Within Boltzmann equation in the hybrid HSE06, La2SeF4 (R-3m) is found to have a ratio of coherences' conductivity κC to total lattice thermal conductivity at 300 K (Boltzmann equation, HSE06) of 14.00 %, a lattice thermal conductivity anisotropy ratio κ_max/κ_min at 300 K (BTE, HSE06) of 1.16, a smallest principal value of the HSE06 BTE lattice thermal conductivity tensor at 300 K of 2.13 W m⁻¹ K⁻¹, a phonon ⟨Γ/ω⟩ at 300 K (HSE06, BTE) of 4.30 % and an average lattice thermal conductivity at 300 K (HSE06) of 2.36 W m⁻¹ K⁻¹.
SrThV2O8 (I-4m2) was studied in Boltzmann equation in the hybrid HSE06, where its ratio of coherences' conductivity κC to total lattice thermal conductivity at 300 K (Boltzmann equation, HSE06) equals 4.37 %, its lattice thermal conductivity anisotropy ratio κ_max/κ_min at 300 K (BTE, HSE06) equals 1.31, its smallest principal value of the HSE06 BTE lattice thermal conductivity tensor at 300 K equals 5.58 W m⁻¹ K⁻¹, its phonon ⟨Γ/ω⟩ at 300 K (HSE06, BTE) equals 2.03 % and its average lattice thermal conductivity at 300 K (HSE06) equals 6.2 W m⁻¹ K⁻¹.
InAlO3 (P63/mmc) was studied in Boltzmann equation in the hybrid HSE06, where its ratio of coherences' conductivity κC to total lattice thermal conductivity at 300 K (Boltzmann equation, HSE06) equals 1.03 %, its lattice thermal conductivity anisotropy ratio κ_max/κ_min at 300 K (BTE, HSE06) equals 1.17, its smallest principal value of the HSE06 BTE lattice thermal conductivity tensor at 300 K equals 24.50 W m⁻¹ K⁻¹, its phonon ⟨Γ/ω⟩ at 300 K (HSE06, BTE) equals 1.08 % and its average lattice thermal conductivity at 300 K (HSE06) equals 27.4 W m⁻¹ K⁻¹.
Y2O2(O2) (C2/m) was studied in Boltzmann equation in the hybrid HSE06, where its ratio of coherences' conductivity κC to total lattice thermal conductivity at 300 K (Boltzmann equation, HSE06) equals 1.16 %, its HSE06 anisotropy ratio (max/min) of the lattice thermal conductivity at 300 K equals 1.18, its lowest principal lattice thermal conductivity κ_lat at T = 300 K with the HSE06 hybrid functional equals 15.11 W m⁻¹ K⁻¹, its mean phonon Γ/ω (HSE06, 300 K) equals 1.2 % and its average κL at 300 K (HSE06, BTE) equals 16.93 W m⁻¹ K⁻¹.
Within Boltzmann equation in the hybrid HSE06, Cu2CdSiSe3S (Cm) is found to have a ratio of coherences' conductivity κC to total lattice thermal conductivity at 300 K (Boltzmann equation, HSE06) of 3.28 %, a lattice thermal conductivity anisotropy ratio κ_max/κ_min at 300 K (BTE, HSE06) of 1.16, a lowest principal lattice thermal conductivity κ_lat at T = 300 K with the HSE06 hybrid functional of 2.96 W m⁻¹ K⁻¹, a phonon ⟨Γ/ω⟩ at 300 K (HSE06, BTE) of 3.50 % and an average κL at 300 K (HSE06, BTE) of 3.26 W m⁻¹ K⁻¹.
ZrVO4 (P2/c) was studied in Boltzmann equation in the hybrid HSE06, where its ratio of coherences' conductivity κC to total lattice thermal conductivity at 300 K (Boltzmann equation, HSE06) equals 6.33 % and its phonon ⟨Γ/ω⟩ at 300 K (HSE06, BTE) equals 1.90 %.
marcasite ruthenium diphosphide was studied in Boltzmann equation in the hybrid HSE06, where its ratio of coherences' conductivity κC to total lattice thermal conductivity at 300 K (Boltzmann equation, HSE06) equals 0.15 %, its lattice thermal conductivity anisotropy ratio κ_max/κ_min at 300 K (BTE, HSE06) equals 1.16, its smallest principal value of the HSE06 BTE lattice thermal conductivity tensor at 300 K equals 49.79 W m⁻¹ K⁻¹, its phonon ⟨Γ/ω⟩ at 300 K (HSE06, BTE) equals 0.31 % and its average lattice thermal conductivity at 300 K (HSE06) equals 53.5 W m⁻¹ K⁻¹.
AgInTeS (I212121) was studied in Boltzmann equation in the hybrid HSE06, where its ratio of coherences' conductivity κC to total lattice thermal conductivity at 300 K (Boltzmann equation, HSE06) equals 9.93 %, its HSE06 anisotropy ratio (max/min) of the lattice thermal conductivity at 300 K equals 1.08, its lowest principal lattice thermal conductivity κ_lat at T = 300 K with the HSE06 hybrid functional equals 0.87 W m⁻¹ K⁻¹, its mean phonon Γ/ω (HSE06, 300 K) equals 4.7 % and its average κL at 300 K (HSE06, BTE) equals 0.91 W m⁻¹ K⁻¹.
Within Boltzmann equation in the hybrid HSE06, magnesium tetraboride (Pnma) is found to have a ratio of coherences' conductivity κC to total lattice thermal conductivity at 300 K (Boltzmann equation, HSE06) of 3.62 %, a lattice thermal conductivity anisotropy ratio κ_max/κ_min at 300 K (BTE, HSE06) of 1.35, a smallest principal value of the HSE06 BTE lattice thermal conductivity tensor at 300 K of 13.16 W m⁻¹ K⁻¹, a phonon ⟨Γ/ω⟩ at 300 K (HSE06, BTE) of 1.07 % and an average lattice thermal conductivity at 300 K (HSE06) of 14.97 W m⁻¹ K⁻¹.
Within Boltzmann equation in the hybrid HSE06, PtSO4 (C2/c) is found to have a ratio of coherences' conductivity κC to total lattice thermal conductivity at 300 K (Boltzmann equation, HSE06) of 1.43 %, a lattice thermal conductivity anisotropy ratio κ_max/κ_min at 300 K (BTE, HSE06) of 1.47, a smallest principal value of the HSE06 BTE lattice thermal conductivity tensor at 300 K of 9.83 W m⁻¹ K⁻¹, a mean phonon Γ/ω (HSE06, 300 K) of 1.8 % and an average lattice thermal conductivity at 300 K (HSE06) of 11.85 W m⁻¹ K⁻¹.
Ga2GeSe (I-42d) was studied in Boltzmann equation in the hybrid HSE06, where its ratio of coherences' conductivity κC to total lattice thermal conductivity at 300 K (Boltzmann equation, HSE06) equals 2.10 %, its lattice thermal conductivity anisotropy ratio κ_max/κ_min at 300 K (BTE, HSE06) equals 1.02, its smallest principal value of the HSE06 BTE lattice thermal conductivity tensor at 300 K equals 8.94 W m⁻¹ K⁻¹, its phonon ⟨Γ/ω⟩ at 300 K (HSE06, BTE) equals 1.27 %, its average κL at 300 K (HSE06, BTE) equals 9.08 W m⁻¹ K⁻¹ and its directionally averaged HSE06 κL at 300 K with 20 nm grains equals 2.565 W m⁻¹ K⁻¹.
Within Boltzmann equation in the hybrid HSE06, double perovskite Ca2InOsO6 is found to have a ratio of coherences' conductivity κC to total lattice thermal conductivity at 300 K (Boltzmann equation, HSE06) of 10.00 % and a phonon ⟨Γ/ω⟩ at 300 K (HSE06, BTE) of 2.30 %.
Within Boltzmann equation in the hybrid HSE06, Cd2SnSiN4 (Pmn21) is found to have a ratio of coherences' conductivity κC to total lattice thermal conductivity at 300 K (Boltzmann equation, HSE06) of 0.51 %, a lattice thermal conductivity anisotropy ratio κ_max/κ_min at 300 K (BTE, HSE06) of 1.28, a lowest principal lattice thermal conductivity κ_lat at T = 300 K with the HSE06 hybrid functional of 19.5 W m⁻¹ K⁻¹, a phonon ⟨Γ/ω⟩ at 300 K (HSE06, BTE) of 0.63 % and an average κL at 300 K (HSE06, BTE) of 22.71 W m⁻¹ K⁻¹.
BeSiP2 (I-42d) was studied in Boltzmann equation in the hybrid HSE06, where its ratio of coherences' conductivity κC to total lattice thermal conductivity at 300 K (Boltzmann equation, HSE06) equals 0.39 %, its lattice thermal conductivity anisotropy ratio κ_max/κ_min at 300 K (BTE, HSE06) equals 1.05, its smallest principal value of the HSE06 BTE lattice thermal conductivity tensor at 300 K equals 136.34 W m⁻¹ K⁻¹, its phonon ⟨Γ/ω⟩ at 300 K (HSE06, BTE) equals 0.22 % and its average lattice thermal conductivity at 300 K (HSE06) equals 138.65 W m⁻¹ K⁻¹.
cristobalite-type phosphorus oxynitride (I212121) was studied in Boltzmann equation in the hybrid HSE06, where its ratio of coherences' conductivity κC to total lattice thermal conductivity at 300 K (Boltzmann equation, HSE06) equals 0.41 %, its lattice thermal conductivity anisotropy ratio κ_max/κ_min at 300 K (BTE, HSE06) equals 1.25, its smallest principal value of the HSE06 BTE lattice thermal conductivity tensor at 300 K equals 42.41 W m⁻¹ K⁻¹, its phonon ⟨Γ/ω⟩ at 300 K (HSE06, BTE) equals 0.73 % and its average lattice thermal conductivity at 300 K (HSE06) equals 48.4 W m⁻¹ K⁻¹.
Within Boltzmann equation in the hybrid HSE06, Ca3Al2P4 (C2/c) is found to have a ratio of coherences' conductivity κC to total lattice thermal conductivity at 300 K (Boltzmann equation, HSE06) of 13.12 %, a lattice thermal conductivity anisotropy ratio κ_max/κ_min at 300 K (BTE, HSE06) of 1.44, a lowest principal lattice thermal conductivity κ_lat at T = 300 K with the HSE06 hybrid functional of 2.01 W m⁻¹ K⁻¹, a phonon ⟨Γ/ω⟩ at 300 K (HSE06, BTE) of 1.94 % and an average κL at 300 K (HSE06, BTE) of 2.53 W m⁻¹ K⁻¹.